Computed values

Calculations on cleavage through a sheet of C on Al sites in the (10-10) plane of AlN (P63mc) (wurtzite structure, 1.62 C per nm² or 1 per 4 primitive cells of the plane, neutral cell, cut between atomic planes 1.79 Å apart, with Al and N outermost on both sides, with C in the crystal before cleaving) with r²SCAN yield a q_Bader(C) of 0.86 e, a d_min(C-N) of 1.491 Å, a local magnetic moment on C of 0.48 μ_B and an expansion perpendicular to the sheet of -0.06 Å.

Calculations on the band of the Hf-O stretch of O bonded to Hf and Mo (mixed with the skeletal bend at Mo bonded to four F and three O; symmetric Mo-F stretch of F bonded to Hf and Mo; one mode per cell) at the reacting site after the step O-MoF5* + H2O → O-MoF4(OH)* + HF (earlier: MoF6 binds at O-H and loses F as HF) on hydroxylated monoclinic HfO2(-111), with 2.3 terminal OH and 2.3 bridging OH per nm² (1.3 nm² cell) with r2SCAN+rVV10 (remark: such values missed their lab check in r2SCAN+rVV10; other bonds also changed, which the equation doesn't show; the product may have lower forms; less sure, as it couples to atoms that were held) yield a harmonic normal-mode frequency of 398 cm⁻¹.

Calculations on an O atom (bonded to 1 In and 3 Zn; 3.05 Å from the defect) at an O vacancy holding one H (charge +1; as H on metal; the missing O was bonded to 1 In and 2 Zn; nearest metals Zn at 1.8 Å, In at 2.1 Å, Zn at 2.4 Å, Zn at 3.4 Å and Zn at 3.5 Å) in amorphous indium zinc oxide with an atomic In:Zn ratio of 1:1 with r²SCAN (remark: such values missed their lab check; a learned potential made the glass; the structure isn't a minimum in HSE06) yield a ¹⁷O QCC (C_Q) of -1.20 MHz and an EFG tensor asymmetry of 0.25.

With r2SCAN on HSE06 geometries, we obtain for N on O's site next to P on Si's site in HfSiO4 (I41/amd) (charge -1, spin 1/2, about C1 symmetry, nucleus: O with 1 Si at 1.61 Å and 2 Hf at 2.18 to 2.19 Å, 2.19 Å from the atom with the most spin, the higher in isotropic coupling's size of 2 such) (remark: this charge is never the stable one; the sign means little, as η is near 1) an e²qQ/h for ¹⁷O of -2.54 MHz.

With harmonic transition-state theory on rev-vdW-DF2, we obtain for the decomposition of surface-bound SiH₂I₂ to surface-bound SiH₂I and iodine adatom on Mo(111) (remark: this method missed its lab check on barriers; it probably has a faster way to split; the saddle is mainly another motion than the bond's breaking; a reactant or product has no intact minimum; further bonds break past the saddle) a log10 kf(200 °C) in s⁻¹ of 12.6, a log10 kf(300 °C) in s⁻¹ of 12.6 and a log10 kf(400 °C) in s⁻¹ of 12.6.

With transition-state theory on r2SCAN+rVV10, we obtain for the reaction GeCl2(g) + H* → GeHCl2* (insertion in a surface bond) at a surface Sn atom next to Ge on (2×1) phase of H-covered Ge(001) (2.56 nm² surface cell) (remark: not checked against measurements) a log₁₀ of the rate of crossing the barrier from the gas, per free site, in s⁻¹, at p = 1 Torr and T = 300 °C of -0.8, a log₁₀ of the rate of crossing the barrier from the gas, per free site, in s⁻¹, at p = 1 Torr and T = 400 °C of -0.5, a log₁₀ of the rate of crossing the barrier from the gas, per free site, in s⁻¹, at p = 1 Torr and T = 500 °C of -0.2, a log10(k/s⁻¹) from the adsorbed state at 300 °C of 4.1, a log10(k/s⁻¹) from the adsorbed state at 400 °C of 5.4 and a log10(k/s⁻¹) from the adsorbed state at 500 °C of 6.3.

With harmonic transition-state theory on optB88-vdW//rev-vdW-DF2, we obtain for the reaction Rh(EtCp)(chd)* → Rh(cyclo[CH2CHCHCHCHCH])(EtCp)* + H* on Rh(111) (chd: 1,3-cyclohexadiene) (remark: the same calculation in rev-vdW-DF2 missed its lab check on barriers; an adsorbate's ring lies on the surface, and has nearly left its metal) a log10 of the reverse rate coefficient in s⁻¹ per surface site at 300 °C, for unit coverages of the reacting species of -11.7.

With LAK on r2SCAN+rVV10 geometries, we obtain for S-site-doped 2H-MoS₂ (P63/mmc) with an atomic ratio F/(S + F) of 2.08% (7.7×10²⁰ cm⁻³) (bulk van der Waals crystal, ordered neutral dopants, lattice fixed at undoped-host r2SCAN+rVV10 values, m (Cs) site, without spin-orbit coupling) (remark: not checked against measurements; another form is close in energy, and other methods may prefer it) a percentage contribution of fluorine to the conduction band minimum (CBM) of 0.5 % and a conduction band edge spin splitting (minority minus majority) of 0.004 eV.

Calculations on the band of the bend of OH bonded to Si (mixed with the motion of the slab's own bonds; the 3rd highest in wavenumber of 3 such; one mode per cell) at the reacting site before the step O-H* + Si(nPr)(OMe)3 → O-Si(OMe)3* + C3H8 on amorphous SiO2 with 4.1 OH per nm² (1.5 nm² cell) with r2SCAN+rVV10 (remark: one small patch, and a learned potential made the glass; less sure, as it couples to atoms that were held) yield a weight of the assigned motion in the band of 69 %.

With HSE06, we obtain for a substitutional Nb impurity at the Al site (NbAl) in α-aluminum(III) oxide (R-3c) (charge +1, spin 1/2, about C1 symmetry, nucleus: O with 3 Al at 1.84 to 2.01 Å and 1 Nb at 1.99 Å, 1.99 Å from the atom with the most spin) an isotropic ¹⁷O hyperfine constant A_iso of -0.91 MHz, an anisotropic part b of the ¹⁷O hyperfine interaction (A∥ = a_iso + 2b) of -7.42 MHz, an e²qQ/h for ¹⁷O of 1.79 MHz, an asymmetry parameter of the electric-field-gradient (EFG) tensor of 0.42, a Voronoi spin population of the atom of 0.059 electrons and a spin-up minus spin-down p occupation in the atom's PAW sphere of 0.019 electrons.

Calculations on a substitutional Cr impurity at the B site (CrB) in cubic boron nitride (F-43m) (q = 0, S = 3/2, approximately C_2v symmetry) with HSE06 yield an integrated spin density summed over all B sites of 0.18 electrons, an integrated spin density summed over all Cr sites of 2.65 electrons and an integrated spin density summed over all N sites of 0.16 electrons.

With ωB97M-V/SMD//B3LYP-D4, we obtain for HF₂⁻-induced rupture of the Ge–Ge bond in the model germanium cluster Ge(GeH₃)₂(OH)-GeH₃ in water with NH₄⁺ present (3 extra explicit H2O, [preassociated etchant] = 1 M, direct route, no adduct) (remark: this method missed its lab check) an electronic energy of the entrance-channel complex relative to the separated-reactant asymptote of -43.1 kJ mol⁻¹, an electronic energy of the first transition state relative to the separated reactants (Ge-F forms, Ge-Ge breaks and H transfer) of 68.1 kJ/mol, a relative electronic energy of the bond-cleaved intermediate with a new group on the central atom (separated reactants as zero) of 66.6 kJ mol⁻¹, a ΔE(TS2, 2 H transfers) relative to separated reactants of 76.9 kJ mol⁻¹ and an electronic energy of the post-reaction complex with respect to the separated reactants of -40.2 kJ mol⁻¹.

With r2SCAN+rVV10//rev-vdW-DF2, we obtain for the reaction Hf(cyclo[C(CH2)CHCHCHCH])(MeCp)* → Hf(MeCp)* + cyclo[C(CH2)CHCHCHCH]* on Hf/N-terminated HfN(100) (remark: this method puts whole depositions too far uphill; an adsorbate's ring lies on the surface, and has nearly left its metal) a surface reaction energy ΔE, each adsorbate in its own cell of 0.69 eV.

Calculations on the reaction Si-O + HCl → Si-Cl + H-O of one molecule with one Si-O bond in glassy La₂Si₂O₇ (one typical bond, r(Si–O) = 1.69 Å, CN(attacked Si) = 4 O, CN(leaving O) = 2 Si + 1 La, θ at O = 90°, 135° relative to the bond) with r2SCAN+rVV10 (remark: barely checked against measurements; a learned potential made the glass; other bonds change too; probably about 0.2 eV too low, to judge by coupled cluster on molecules; the search is unsure in glasses with a metal; the highest of 3 saddles; includes the molecule's move from another atom, where it may react more easily; leaves out any barrier to the bond's final parting) yield a barrier height from the molecule's lowest-energy configuration adjacent to the bond of 0.12 eV.

With r2SCAN+rVV10 with PBEsol's Born charges and ε∞, we obtain for the Ruddlesden-Popper phase Ca₄Ti₃O₁₀ ((001) film at +2% biaxial strain, space group Pc, the ideal Ruddlesden-Popper cell's axes a ≤ b, single domain at 0 K and fixed strain) (remark: this method missed its lab check; the Ruddlesden-Popper cell can't hold tilts that may lower it; the cell is polar, so this may be a frozen ferroelectric's response) a lowest eigenvalue of ε(0) of 28.5, an intermediate principal component of the diagonalized static dielectric tensor of 80.1 and a largest principal component of the total (electronic + ionic) static dielectric tensor of 82.4.

With r²SCAN, we obtain for Ir Σ5 (001) twist GB (fcc) with Zn (one segregated atom for every 0.74 nm² of boundary) (remark: not checked against measurements) a FS segregation energy with the solute in its most stable site on either fracture surface, substitutional site in bulk Ir as zero (negative = bound) of -1.19 eV.